Computed values

When a slab model of the (001) surface of Ag₃Au₂Zn₆ (~10 Å thick, indexed on the ordered crystal's axes, outermost Au replaced by Cu) is calculated with GGA-PBEsol, the workfunction is 4.5 eV. We ran r2SCAN meta-GGA on a HfZn₃Zr₂(101) slab in P4/mmm (film thickness 12.4 Å) and found that its average DOS within approximately ±0.2 eV of the Fermi level is 0.771 states/eV per atom. We ran r²SCAN+rVV10 on a Co₂GaIr(110) slab in F4̄3m (film thickness 8.2 Å) (remark: doubtful: it includes the strain energy of another functional's geometry) and found that its specific surface energy is 2.1 J m⁻². When a BaCsH₆Ir(110) slab in F4̄3m (film thickness 8.8 Å) is calculated with WC, the conduction band minimum below the vacuum level is 1.7 eV. When a CNTa₂(112̄0) slab in P6̄m2 (film thickness 7.4 Å) is calculated with GGA-PBEsol, the average DOS within approximately ±0.2 eV of the Fermi level is 0.592 states/eV per atom. We ran PBEsol+DMFT on O substituting for Cl in RbRuCl6 in R-3m (1 in 24) and found that its largest screened d-shell local moment in the paramagnetic phase is 2.382 Bohr magnetons and its max. d-shell μ_inst is 2.716 Bohr magnetons. We ran DFT-LDA on Bi substituting for Zn (site 2 of 3) in Zn3Mo2O9 in P21/m (1 in 6) (remark: doubtful: differences from other cells or methods may come from unequal k-meshes, smearings or other settings) and found that its largest single-site spin moment (m_max) is 0.796 Bohr magnetons. When Ni substituting for Si (10-fold site) in RuIr3Si2 in Pmc21 (6.25% Ni) is calculated with HSE06 hybrid DFT, the average DOS within approximately ±0.4 eV of the Fermi level is 0.350 states/eV per atom. We ran rev-vdW-DF2 on a CN₂Na₂(100) slab in C2/m (film thickness 7.1 Å) and found that its IP is 4.0 eV. When neutral V_Y in BaCuNiO₅Y in P4mm (supercell size: 36 atoms) is calculated with r2SCAN meta-GGA, the average DOS within approximately ±0.4 eV of the Fermi level is 0.332 states/eV per atom. We ran DFT-LDA on a nanosheet of hexagonal BN (1L nanosheet) and found that its IP is 6.1 eV. We ran HSE06 hybrid DFT on a neutral Ga-on-In antisite (8-fold site) in In5GaF8 in I-4 (28-atom cell) and found that its theoretical largest energy gap near the Fermi level is 3.149 eV and its theoretical HOMO-LUMO gap is 3.149 eV. We ran r2SCAN meta-GGA on the (10-11) surface of Fe3Ge2 in R-3m (4.2 Å film) (remark: doubtful) and found that its workfunction is 4.5 eV. We ran MACE-MPA-0 (machine-learned potential) on GaGe₂Y₂ in C2/m and found that its modulus of rigidity (Hill average) is 40.73 GPa, its VRH Young's modulus is 102.0 GPa, its νH is 0.252, its longitudinal wave velocity of the polycrystalline aggregate is 4.546 km s⁻¹, its polycrystalline shear wave velocity is 2.619 km s⁻¹ and its elastic Debye temperature θD is 309.1 K. We ran WC on a Mo₆Nb₂W(110) slab in C2/m (film thickness 8.4 Å) and found that its average DOS within approximately ±0.2 eV of the Fermi level is 0.910 states/eV per atom. When W2S5O in I4/mmm is calculated with vdW-DF-C09, the cell volume per atom is 23 A^3/atom.